Calculations on SrThBr6 (space group R-3) with r²SCAN+rVV10 yield a magnetization M of 0.00 μ_B/atom.

With DFT-r2SCAN, we obtain for LiAl3P2S2 (space group Pmc21) an atomic volume of 20.2 Å³ per atom.

With DFT-r2SCAN, we obtain for Mn3Ru (space group I4/mmm) an atomic volume of 13.9 Å³ per atom.

With DFT-r2SCAN, we obtain for ThFe4As2 (space group P42/mnm) a largest local moment of 2.76 Bohr magnetons, a magnetisation μ_0M of 1.06 T, a Fermi-level spin polarization magnitude of 50 % and a FM stabilisation energy against the most favourable competing order of 55 meV per magnetic atom.